Computed values

orthorhombic VRh2Ir (Ama2) by DFT-r2SCAN → electron-phonon mass enhancement parameter λ 0.281, electron mean free path (EMFP) at 300 K 10.23 nm
cubic Cu7In (Fm-3m) by DFT-r2SCAN → electron-phonon mass enhancement parameter λ 0.206, electron mean free path (EMFP) at 300 K 22.65 nm
orthorhombic HfTiB4 (Pmmm) by DFT-r2SCAN → electron-phonon mass enhancement parameter λ 0.120, electron mean free path (EMFP) at 300 K 38.31 nm
Nb3W5 (Cmmm) by DFT-PBEsol → electron-phonon mass enhancement parameter λ 0.207, electron mean free path (EMFP) at 300 K 21.93 nm